DFT results

## monoclinic ordered Hf₀.₂Zr₀.₈Se₂ (C2/m, no. 12), V_Se× (site 1 of 5), 30-atom simulation cell, with respect to the elemental phases
BEEF-vdW results
ΔEf: 2.96 eV

## RuIr7 (Fm-3m), neutral Ru vacancy, 32-atom cell, Ir-rich
DFT (PBEsol) results
ΔEf: 1.56 eV

## Ge7Si4C (Cm), neutral H interstitial, 36-atom cell, from the pure elements
PET-OMAD-S (machine-learned potential) results
ΔEf: -0.63 eV

## cubic Cu₄AuZr (F4̄3m, no. 216), Au_Cu×, 24-atom simulation cell, with respect to the elemental phases
AM05 results
remark: doubtful: it includes the strain energy of another functional's geometry
ΔEf: 0.08 eV

## orthorhombic Al₃AgSc₄ (Pmmm, no. 47), Al_Sc× (next to 8 Al), 32-atom simulation cell, with respect to the elemental phases
SevenNet-l3i5 (machine-learned potential) results
ΔEf: 0.49 eV

## hexagonal PtTiSi (P6₃mc, no. 186), Pt_Si×, 36-atom simulation cell, with respect to the elemental phases
mBEEF results
remark: doubtful: it includes the strain energy of another functional's geometry
ΔEf: 0.54 eV

## rhombohedral BiRb₃F₆ (R3, no. 146), V_Rb× (site 1 of 3), 30-atom simulation cell, with respect to the elemental phases
hybrid DFT (HSE06) results
ΔEf: 4.71 eV

## SrZn2In (R3m), neutral B interstitial, 32-atom cell, from the pure elements
DFT (PBEsol) results
ΔEf: 1.68 eV

## orthorhombic GaCu₃Hf₂ (Fmmm, no. 69), Ga_Hf× (next to 10 Cu, 2 Ga and 2 Hf), 36-atom simulation cell, with respect to the elemental phases
r2SCAN+SOC results
remark: doubtful: it includes the strain energy of another functional's geometry
ΔEf: 1.00 eV

## Cs4H3Br (Pmmm), neutral Cs vacancy (site 1 of 3), 32-atom cell, from the pure elements
MACE-MPA-0 (machine-learned potential) results
ΔEf: 0.70 eV

## tetragonal YGe₂TaO₈ (I4̄m2, no. 119), V_Ge× (site 2 of 2), 36-atom simulation cell, with respect to the elemental phases
MACE-MPA-0 (machine-learned potential) results
ΔEf: 7.06 eV

## monoclinic Ag₃Au (C2/m, no. 12), V_Ag× (next to 8 Ag and 4 Au), 36-atom supercell, Ag-rich conditions
r2SCAN+SOC results
remark: doubtful: it includes the strain energy of another functional's geometry
ΔEf: 0.84 eV

## Chevrel-phase Mo₆YS₈, Yᵢ×, 30-atom simulation cell, with respect to the elemental phases
PET-MAD-S 1.6 (machine-learned potential) results
ΔEf: -1.16 eV

## Ba2AuP (R-3m), neutral Ba interstitial, 28-atom cell, from the pure elements
PET-OMat-S (machine-learned potential) results
ΔEf: 1.05 eV

## tetragonal ordered GaAs₀.₈Sb₀.₂ (I4̄, no. 82), Sbᵢ×, 40-atom simulation cell, with respect to the elemental phases
DFT (r2SCAN) results
ΔEf: 4.32 eV

## trigonal RhSrO₆At (P312, no. 149), Hᵢ×, 27-atom simulation cell, with respect to the elemental phases
hybrid DFT (HSE06) results
remark: doubtful: it includes the strain energy of another functional's geometry
ΔEf: 2.61 eV

## cubic Cu₇Ir (Fm3̄m, no. 225), V_Ir×, 32-atom supercell, Cu-rich conditions
DFT (PBEsol) results
ΔEf: 1.96 eV

## Ca3LaNi8 (R3m), neutral Ca vacancy (next to 1 Ca, 3 La and 12 Ni), 36-atom cell, from the pure elements
SevenNet-0 (machine-learned potential) results
ΔEf: 0.35 eV

## tetragonal Al₃Zn₄La₂Si (P4̄m2, no. 115), V_Si×, 40-atom simulation cell, with respect to the elemental phases
PET-MAD-S 1.6 (machine-learned potential) results
ΔEf: 0.96 eV

## tetragonal Nb₃Ge₂ (P4/mbm, no. 127), Ge_Nb× (6-fold site), 30-atom supercell, Ge-rich conditions
DFT (r2SCAN) results
ΔEf: 2.01 eV

## monoclinic Al₅InSb₆ (Pm, no. 6), Sb_Al× (site 5 of 5), 24-atom simulation cell, with respect to the elemental phases
DFT (PBEsol) results
ΔEf: 1.59 eV

## orthorhombic Ti₃TaC₄ (Cmmm, no. 65), V_C× (next to 1 Ta and 5 Ti), 48-atom simulation cell, with respect to the elemental phases
DFT (r2SCAN) results
remark: doubtful
ΔEf: 0.98 eV

## cubic PdMoHf₂ (Fm3̄m, no. 225), V_Pd×, 32-atom simulation cell, with respect to the elemental phases
DFT (r2SCAN) results
ΔEf: 3.32 eV

## triclinic Al₃Ga₃PAs₅ (P1, no. 1), Alᵢ×, 24-atom simulation cell, with respect to the elemental phases
hybrid DFT (HSE06) results
remark: doubtful: it includes the strain energy of another functional's geometry
ΔEf: 3.15 eV

## RuRh2 (P-3m1), neutral N interstitial, 27-atom cell, Ru-rich
PET-MAD-S 1.6 (machine-learned potential) results
ΔEf: 1.26 eV

## triclinic AlGaZnSe₃Te (P1, no. 1), Al_Zn×, 35-atom simulation cell, with respect to the elemental phases
hybrid DFT (HSE06) results
remark: doubtful: it includes the strain energy of another functional's geometry
ΔEf: 1.46 eV

## tetragonal ordered Mg₀.₅Zn₀.₅Sc (P4/mmm, no. 123), Sc_Mg×, 32-atom simulation cell, with respect to the elemental phases
hybrid DFT (HSE06) results
remark: doubtful: it includes the strain energy of another functional's geometry
ΔEf: 0.65 eV

## orthorhombic ZnK₂Po₂ (Ibam, no. 72), V_Zn×, 30-atom simulation cell, with respect to the elemental phases
hybrid DFT (HSE06) results
remark: doubtful: it includes the strain energy of another functional's geometry
ΔEf: 2.08 eV

## triclinic ScY₃La₂Te₆ (P1̄, no. 2), Laᵢ×, 36-atom simulation cell, with respect to the elemental phases
DFT (LDA) results
remark: doubtful: it includes the strain energy of another functional's geometry
ΔEf: 0.91 eV

## tetragonal AuNi₃La₂As₄ (P4̄m2, no. 115), Ni_La×, 30-atom simulation cell, with respect to the elemental phases
PET-OMat-S (machine-learned potential) results
ΔEf: 4.75 eV

## trigonal Sn₂Nb₂S₇Se (P3m1, no. 156), S_Sn× (site 2 of 2), 36-atom simulation cell, with respect to the elemental phases
rVV10 results
ΔEf: 2.33 eV

## trigonal Zn₆Cd₂S₅Se₃ (P3m1, no. 156), V_S× (site 5 of 5), 48-atom simulation cell, with respect to the elemental phases
DFT (r2SCAN) results
ΔEf: 4.01 eV